{"formula": "Ba2Pd6GaAs", "sg": "R-3m", "case": "neutral Ga interstitial, 30-atom cell, from the pure elements", "xc": "SOGGA", "remark": "doubtful: it includes the strain energy of another functional's geometry", "ΔEf [eV]": -0.05}
{"formula": "Hf3Co8Cu", "sg": "R3m", "case": "neutral Co vacancy (site 4 of 4), 36-atom cell, from the pure elements", "xc": "DFT-PBEsol", "ΔEf [eV]": 1.79}
{"formula": "CsAcSSe", "sg": "R3m, #160", "case": "neutral S antisite on the Se site, 28 atoms per supercell, pure elements as reference", "xc": "MACE-MPA-0 (machine-learned potential)", "ΔEf [eV]": -0.14}
{"formula": "Sc4BiSe3", "sg": "Pmmm, #47", "case": "neutral Bi antisite on the Se site (site 1 of 2), 32 atoms per supercell, pure elements as reference", "xc": "DFT-PBEsol", "ΔEf [eV]": 2.33}
{"formula": "Zr6AuGa", "sg": "Pm-3", "case": "neutral Zr-on-Au antisite, 32-atom cell, from the pure elements", "xc": "PET-MAD-S 1.6 (machine-learned potential)", "ΔEf [eV]": 1.90}
{"formula": "Mg2Ga3AlO8", "sg": "C2/m, #12", "case": "neutral Mg vacancy, 28 atoms per supercell, pure elements as reference", "xc": "DFT-PBEsol", "ΔEf [eV]": 8.85}
{"formula": "PtNiF2", "sg": "R-3m, #166", "case": "neutral Pt antisite on the Ni site, 36 atoms per supercell, pure elements as reference", "xc": "DFT-r2SCAN", "ΔEf [eV]": 5.34}
{"formula": "r-TiAl2", "case": "neutral Al vacancy (next to 8 Al and 4 Ti), 24-atom supercell, Ti-rich conditions", "xc": "SevenNet-0 (machine-learned potential)", "ΔEf [eV]": 0.93}
{"formula": "Ta2WSe2Te4", "sg": "P3m1, #156", "case": "neutral Ta vacancy (site 1 of 2), 36 atoms per supercell, pure elements as reference", "xc": "MACE-MPA-0 (machine-learned potential)", "remark": "doubtful: it includes the strain energy of another functional's geometry", "ΔEf [eV]": 1.99}
{"formula": "K2SnSe3", "sg": "P-1, #2", "case": "neutral Sn self-interstitial, 36 atoms per supercell, pure elements as reference", "xc": "DFT-r2SCAN", "ΔEf [eV]": 1.05}
{"formula": "NaTaO3", "sg": "Cmcm", "case": "neutral Ta-on-Na antisite (4-fold site), 40-atom cell, from the pure elements", "xc": "WC", "remark": "doubtful: it includes the strain energy of another functional's geometry", "ΔEf [eV]": 4.23}
{"formula": "Ta4FeP", "sg": "P4/mcc, #124", "case": "neutral P antisite on the Fe site, 24 atoms per supercell, pure elements as reference", "xc": "DFT-HSE06", "remark": "doubtful: it includes the strain energy of another functional's geometry", "ΔEf [eV]": -4.02}
{"formula": "LiAg2BiCl6", "sg": "R3, #146", "case": "neutral Ag vacancy (site 2 of 2), 30 atoms per supercell, pure elements as reference", "xc": "DFT-PBEsol", "remark": "doubtful", "ΔEf [eV]": 0.64}
{"formula": "K3Ta2FeO9", "sg": "P-3m1, #164", "case": "neutral Fe antisite on the Ta site, 30 atoms per supercell, pure elements as reference", "xc": "DFT-r2SCAN", "ΔEf [eV]": 8.33}
{"formula": "Sc4Hf3ZrN8", "sg": "R-3m", "case": "neutral Hf vacancy, 32-atom cell, from the pure elements", "xc": "DFT-HSE06", "remark": "doubtful: it includes the strain energy of another functional's geometry", "ΔEf [eV]": 3.87}
{"formula": "Au4GaSnSb2", "sg": "I4/mmm, #139", "case": "neutral Sb vacancy, 32 atoms per supercell, pure elements as reference", "xc": "DFT-r2SCAN", "remark": "doubtful", "ΔEf [eV]": 0.97}
{"formula": "AlCl3", "sg": "R-3, #148", "case": "neutral Cl vacancy, 32-atom supercell, Al-rich conditions", "xc": "rVV10", "ΔEf [eV]": 1.78}
{"formula": "Mo2S3Se", "sg": "R3m, #160", "case": "neutral S antisite on the Se site (site 1 of 2), 36 atoms per supercell, pure elements as reference", "xc": "r2SCAN+D3(BJ)", "ΔEf [eV]": -0.55}
{"formula": "MgAu14Al", "sg": "P4/mmm, #123", "case": "neutral Au vacancy (site 5 of 5), 32 atoms per supercell, pure elements as reference", "xc": "r2SCAN+SOC", "remark": "doubtful: it includes the strain energy of another functional's geometry", "ΔEf [eV]": 0.53}
{"formula": "HfZr3Bi4", "sg": "Pmmn, #59", "case": "neutral Hf antisite on the Zr site (next to 6 Bi, 2 Hf and 2 Zr), 32 atoms per supercell, pure elements as reference", "xc": "DFT-PBEsol", "ΔEf [eV]": 0.42}
{"formula": "Y3Sc2In2N7", "sg": "Imm2", "case": "neutral N vacancy (site 2 of 7), 28-atom cell, from the pure elements", "xc": "DFT-HSE06", "remark": "doubtful: it includes the strain energy of another functional's geometry", "ΔEf [eV]": 2.47}
{"formula": "BaIr2BP", "sg": "I4mm", "case": "neutral Ir vacancy, 25-atom cell, from the pure elements", "xc": "PET-MAD-S 1.6 (machine-learned potential)", "ΔEf [eV]": 2.12}
{"formula": "YScPd2", "sg": "Fm-3m, #225", "case": "neutral Pd antisite on the Y site, 32 atoms per supercell, pure elements as reference", "xc": "DFT (LDA)", "remark": "doubtful", "ΔEf [eV]": 0.62}
{"formula": "Mg3PdGa2Al3", "sg": "P31m, #157", "case": "neutral Mg vacancy, 27 atoms per supercell, pure elements as reference", "xc": "DFT-r2SCAN", "ΔEf [eV]": 1.46}
{"formula": "TiNbAl2", "sg": "P4/mmm", "case": "neutral Nb vacancy, 32-atom cell, from the pure elements", "xc": "DFT-PBEsol", "ΔEf [eV]": 1.68}
{"formula": "CaPtGa", "sg": "P-6m2, #187", "case": "neutral Ga antisite on the Ca site, 36 atoms per supercell, pure elements as reference", "xc": "PET-OMAD-S (machine-learned potential)", "ΔEf [eV]": 1.08}
{"formula": "NaZr2TiF11", "sg": "C2/m, #12", "case": "neutral F vacancy (site 2 of 5), 30 atoms per supercell, pure elements as reference", "xc": "DFT-r2SCAN", "ΔEf [eV]": 6.21}
{"formula": "AuCu3", "sg": "I4/mmm, #139", "case": "neutral Au vacancy, 32-atom supercell, Cu-rich conditions", "xc": "BEEF-vdW", "remark": "doubtful: it includes the strain energy of another functional's geometry", "ΔEf [eV]": 0.87}
{"formula": "Ba2GeTe2F2", "sg": "P-4m2, #115", "case": "neutral Te antisite on the Ge site, 28 atoms per supercell, pure elements as reference", "xc": "DFT-PBEsol", "ΔEf [eV]": 0.53}
{"formula": "Mg2NiAg", "sg": "Fm-3m, #225", "case": "neutral Ni vacancy, 32 atoms per supercell, pure elements as reference", "xc": "DFT-PBEsol", "ΔEf [eV]": 0.23}
{"formula": "CuGaSnSe4", "sg": "I-4, #82", "case": "neutral Ga antisite on the Sn site, 35 atoms per supercell, pure elements as reference", "xc": "DFT-HSE06", "remark": "doubtful: it includes the strain energy of another functional's geometry", "ΔEf [eV]": 0.18}
{"formula": "TaWS3Se", "case": "neutral S vacancy (site 2 of 3) in a sheet, 36-atom cell, from the pure elements", "xc": "DFT-PBEsol", "ΔEf [eV]": 3.04}